DFT results

At the DFT (r2SCAN) level, MgZr4Zn (space group P4/mmm) shows a rigidity modulus of 35.6 GPa, a tensile modulus of 92.8 GPa, a Poisson's ratio of 0.30, a density of 5.76 g cm⁻³, a bulk modulus of 78.8 GPa and an AU of 2.4. At the r2SCAN+rVV10 level, Y4P2Se (space group R-3m, #166) shows a rigidity modulus of 41.7 GPa, a tensile modulus of 105 GPa, a Poisson's ratio of 0.26, a density of 4.68 g cm⁻³, a bulk modulus of 71.9 GPa and an AU of 0.67. According to DFT (r2SCAN), Cs2HfMo3O12 (space group C2/c) has a rigidity modulus of 12.9 GPa, a tensile modulus of 32.9 GPa, a Poisson's ratio of 0.28, a density of 4.35 g cm⁻³, a bulk modulus of 21.0 GPa and an AU of 1.7. At the DFT (r2SCAN) level, SnNi6Y12 (space group Im-3, #204) shows a rigidity modulus of 28.5 GPa, a tensile modulus of 73.9 GPa, a Poisson's ratio of 0.30, a density of 5.54 g cm⁻³, a bulk modulus of 60.5 GPa and an AU of 0.02. According to DFT (r2SCAN), Ir9Fe2Cr (space group P4/mmm, #123) has a rigidity modulus of 179 GPa, a tensile modulus of 448 GPa, a Poisson's ratio of 0.26, a density of 19 g cm⁻³, a bulk modulus of 305 GPa and an AU of 0.45. At the r2SCAN+U level, SnMnBaF6 (space group P3, #143) shows a rigidity modulus of 22.6 GPa, a tensile modulus of 58.9 GPa, a Poisson's ratio of 0.31, a density of 5.05 g cm⁻³, a bulk modulus of 49.2 GPa and an AU of 0.29. At the DFT (r2SCAN) level, BeMgS2 (space group Cm, #8) shows a rigidity modulus of 35.0 GPa, a tensile modulus of 90.8 GPa, a Poisson's ratio of 0.30, a density of 2.22 g cm⁻³, a bulk modulus of 74.7 GPa and an AU of 0.77. According to DFT (r2SCAN), ordered W0.25Mo0.75 (space group Cm, #8) has a rigidity modulus of 137 GPa, a tensile modulus of 353 GPa, a Poisson's ratio of 0.29, a density of 12.5 g cm⁻³, a bulk modulus of 284 GPa and an AU of 0.20. According to DFT (r2SCAN), ZnV4C2P (space group P-6m2, #187) has a rigidity modulus of 134 GPa, a tensile modulus of 325 GPa, a Poisson's ratio of 0.22, a density of 5.87 g cm⁻³, a bulk modulus of 190 GPa and an AU of 0.06. According to DFT (r2SCAN), ZrTiSi4 (space group Amm2) has a rigidity modulus of 107 GPa, a tensile modulus of 253 GPa, a Poisson's ratio of 0.18, a density of 4.49 g cm⁻³, a bulk modulus of 130 GPa and an AU of 0.30. According to DFT (r2SCAN), Zn3Ag9La (space group C2/m, #12) has a rigidity modulus of 26.2 GPa, a tensile modulus of 71.8 GPa, a Poisson's ratio of 0.37, a density of 9.21 g cm⁻³, a bulk modulus of 93.4 GPa and an AU of 0.58. According to DFT (r2SCAN), CuNi2Nb (space group Pmmn, #59) has a rigidity modulus of 68.3 GPa, a tensile modulus of 185 GPa, a Poisson's ratio of 0.36, a density of 9.18 g cm⁻³, a bulk modulus of 213 GPa and an AU of 0.93. According to DFT (r2SCAN), AlCuAg2O4 (space group P2/m, #10) has a rigidity modulus of 52.8 GPa, a tensile modulus of 143 GPa, a Poisson's ratio of 0.35, a density of 6.78 g cm⁻³, a bulk modulus of 159 GPa and an AU of 6.8. At the DFT (r2SCAN) level, GaCoLaN (space group P4/nmm, #129) shows a rigidity modulus of 54.3 GPa, a tensile modulus of 142 GPa, a Poisson's ratio of 0.30, a density of 7.23 g cm⁻³, a bulk modulus of 118 GPa and an AU of 0.18. At the r2SCAN+U level, BiCr2IrO8 (space group Cmmm) shows a rigidity modulus of 102 GPa, a tensile modulus of 263 GPa, a Poisson's ratio of 0.29, a density of 7.96 g cm⁻³, a bulk modulus of 208 GPa and an AU of 2.0. According to DFT (r2SCAN), Ga8Rh3Tm3 (space group Immm, #71) has a rigidity modulus of 52.7 GPa, a tensile modulus of 136 GPa, a Poisson's ratio of 0.29, a density of 9.35 g cm⁻³, a bulk modulus of 108 GPa and an AU of 0.22.